Simulation summary

Task: estimate the HISS result for a (110) film of La4Sc (about 8 Å thick ({100} on the underlying cubic axes), with Gd for the outermost La).
Answer: work function 3.23 eV

Q: What does MVS give for a (110)-oriented surface of intermetallic RhBi2 (space group #2) (9.7 Å film)?
A: The work function is 4.19 eV.

Task: estimate the vdW-DF3-opt1 result for a (101)-oriented surface of ordered Mg0.8Zn0.2Y (space group #123) (10.8 Å film).
Answer: work function 3.28 eV

Task: estimate the BLYP result for a (001)-oriented surface of titanium manganese antimonide TiMnSb (space group #62) (11.7 Å film) (remark: doubtful).
Answer: work function 3.60 eV

Q: What does DFT-r2SCAN give for a (10-10)-oriented surface of intermetallic La3RhAg2In3 (space group #189) (13.0 Å film)?
A: The work function is 2.67 eV.

Q: What does DFT-HSE06 give for a (010)-oriented surface of intermetallic WRuCu2Al6 (space group #38) (4.3 Å film)?
A: The work function is 4.23 eV.

Task: estimate the DFT-PBEsol result for a (001)-oriented film of intermetallic WMoIrAg (about 10 Å thick (on the ordered crystal's own axes), with Ta for the outermost Mo).
Answer: work function 3.99 eV

Task: estimate the MS1 result for a (100)-oriented surface of intermetallic Y3Co (space group #62) (6.9 Å film).
Answer: work function 2.49 eV

Q: What does rev-vdW-DF2 give for a (100) film of La2SnSe5 (about 12 Å thick (on the ordered crystal's own axes), with Te for the outermost Se) (remark: doubtful)?
A: The work function is 5.32 eV.

Task: estimate the DFT-HSE06 result for a (001)-oriented surface of scandium titanium tin nitride Sc2Ti2Sn2N (space group #139) (7.4 Å film) (remark: doubtful).
Answer: work function 3.57 eV

Q: What does HISS give for a (001)-oriented film of intermetallic MoIrAl (about 11 Å thick ({10-10} on the underlying hexagonal axes))?
A: The work function is 5.10 eV.

Q: What does HISS give for a 2D form of tantalum tungsten oxide TaWO4 (space group #8) (2 layers) (remark: doubtful)?
A: The work function is 7.83 eV.